We ran GGA-PBEsol on W at the Σ7 (0001) twist grain boundary in hcp Ru (one solute atom per 1.33 nm²) (remark: only its sign in r2SCAN was checked against measurements) and found that its Rice-Wang change in cleavage work per impurity atom (negative when embrittling), impurity left in place on cleavage is 0.17 eV.
We ran r2SCAN + Landauer transport on Mo segregated to the Σ11 (113)[1-10] symmetric tilt GB in face-centred cubic Cu (substitutional solute on the Cu site, 4.72 atoms nm⁻²) (remark: this method missed its lab check on pure metals' clean boundaries; what a magnetic solute adds depends strongly on the functional; the functionals differ on the solute's moment; may not be converged) and found that its spin-up resistance-area product is 2.41 fΩ m² and its specific resistance of the spin-down channel is 1.94 fΩ m².
When an O atom (bonded to 2 In and 1 Ga; to 2 In and 2 Ga without the defect; 2.37 Å from the defect) at interstitial H (charge -1; as a hydroxyl; nearest metals Ga at 2.4 Å, Zn at 2.7 Å, In at 2.7 Å, Ga at 2.9 Å and Ga at 3.0 Å) in non-crystalline InGaZnO4 is calculated with LAK on r2SCAN geometries (remark: such values missed their lab check; a learned potential made the glass; metals trap two of the electrons, and in HSE06 such forms are almost never as stable as charge +1; includes a lasting rearrangement of the glass; the sign means little, as η is near 1), the ¹⁷O quadrupolar coupling constant C_Q is -4.06 MHz.
When the gas-phase reaction Al(CH3)2Cp → Al(CH3) + cyclo[CH(CH3)CHCHCHCH] is calculated with r2SCAN-D4//PBE0-D3(BJ) (remark: not checked against measurements), the molar reaction enthalpy at 298 K is 256.9 kJ mol⁻¹.
When the TiNF2* + H* → TiNF* + HF* step on the (100) surface of TiN with mixed N/Ti termination is calculated with RPBE//rev-vdW-DF2 (remark: freeing the products takes more than this barrier; a reactant or product has no intact minimum), the energy barrier measured from the isolated adsorbed reactants is 2.02 eV.
When the etch reaction MnCl2(s) + 2 CH4(g) → Mn(CH3)2(g) + 2 HCl(g) of bulk MnCl2 crystal (R-3m) is calculated with ωB97M-V//r2SCAN+rVV10 (remark: only r2SCAN+rVV10 has a lab check's verdict), the overall energy of reaction per atom etched is 6.79 eV.
We ran optB88-vdW//r2SCAN+rVV10 on the reaction O-H* + HfCp(NMe2)3 → O-Hf(C5H5)(NMe2)2* + HNMe2 (HfCp(NMe2)3 = (cyclopentadienyl)tris(dimethylamido)hafnium) at a full inhibitor layer of butyl(dimethylamino)dimethylsilane (bound by SiMe2(nBu)(NMe2) + H* → SiC6H15* + C2H7N; 2.1 per nm²) on amorphous SiO2 with 4.1 OH per nm² (1.45 nm² cell) (remark: not checked against measurements; a spectator ligand has slipped on or left its metal; one patch of a glass that a learned potential made; the slab has a lower form) and found that its ΔE_rxn (separated reactants → adsorbed products) is -0.33 eV.
We ran optB88-vdW//rev-vdW-DF2 on decomposition of adsorbed CCHCHCCHC to adsorbed CCHCHC and adsorbed CHC on Rh(111) with 4.0 preadsorbed N atoms per nm² (in-plane cell area 1.01 nm²) (remark: not checked against measurements; the layer rearranges into a higher form than its reference, and a lower one may exist) and found that its reaction energy relative to isolated adsorbed species, without coadsorbate interactions is 0.42 eV.
When the P-H pair (P(Si)–H(i)) in 4H-silicon carbide (P6_3mc) (Si(h) site, total magnetization 0 μ_B (q = +2) and 1 μ_B (q = +1), metastable structure at q = +2) is calculated with r²SCAN (remark: one charge is never the lowest (negative U); the pair isn't bound at some charges; one vibration describes it poorly; from an extrapolated curve; such barriers missed their lab check, and real ones can be far lower), the activation barrier for capture of an electron at charge +2, Marcus model is 0.00 eV and the Marcus hole-capture barrier, q = +1 is 0.01 eV.
When the reaction of MoCl4 gas with 4 BH3 gas to form solid molybdenum, 4 BH2Cl(g) and 2 H2(g) is calculated with CCSD(T) with measured sublimation enthalpies, the enthalpy change of the reaction at 298 K is -4.17 eV.
We ran HSE06 on r2SCAN geometries on an O atom (bonded to 3 In and 1 Ga at 1.90 to 2.43 Å) in amorphous oxide of In and Ga in the atomic ratio 2:1 (defect-free, melt-quenched sample 1) (remark: such values missed their lab check; a learned potential made the glass) and found that its ¹⁷O quadrupolar coupling constant C_Q is -3.19 MHz.
When the gas-phase dissociative ionization e⁻ + InH2Br → InH2 + Br⁺ + 2 e⁻ is calculated with PBE0-D3(BJ)//ωB97X-D3(BJ) (remark: not checked against measurements), the minimum energy thermochemically required for the reaction at 0 K is 15.40 eV.